{"formula": "tetragonal WRuCu2", "sg": "I4/mmm, No. 139", "xc": "DFT (LDA)", "calculated energy band gap [eV]": 0.0}
{"formula": "cubic Rh2CuAl", "sg": "Fm-3m, No. 225", "xc": "OFR2", "formation enthalpy [eV per atom]": -0.5}
{"formula": "tetragonal BaZnGa", "sg": "P4/nmm, No. 129", "xc": "MACE-MPA-0 (machine-learned potential)", "cell volume per atom [A^3/atom]": 28}
{"formula": "rhombohedral InGa4N3As2", "sg": "R3m, No. 160", "xc": "DFT (PBEsol)", "softest optical mode frequency at q = 0 (negative if unstable) [cm^-1]": 37.94}